Simulation summary

GaIn₇Se₅Te₃ [P3m1], under biaxial strain of -1.5% in the (0001) plane by HSE06+D3 -> calculated smallest direct gap 0.845 eV, energy relative to the unstrained cell 3.642 meV/atom, mean in-plane stress, positive in tension -1.191 GPa
BiCaCu [P6₃/mmc] by HSE06 hybrid DFT (remark: doubtful: the gap is so narrow that the bands may be crossed or inverted) -> calculated smallest direct gap 0.466 eV
Mg₂P₃Sb [Cmc2₁] by rVV10 -> calculated smallest direct gap 1.168 eV
InGa7Te2Se6 [P3m1], at 4 GPa by HSE06+D3(BJ) -> calculated smallest direct gap 0.881 eV